First-principles data

TASK run on near-interface V_N, Si3N4 on the polar faces of Al0.25Ga0.75N, a-Si3N4, 1.5 Å from interface 1 on metal-polar Al0.25Ga0.75N(0001), 1 Ga + 2 Si nearest neighbours (remark: one site in one model; a metastable level in HSE06; the defect moves or rebonds away from this site; not converged with the cell's size; the same calculation in HSE06 missed its lab check) finished: E(+1/0) − EV, with EV of Al0.25Ga0.75N = 2.27 eV, E(0/-1) − EV, with EV of Al0.25Ga0.75N = 1.76 eV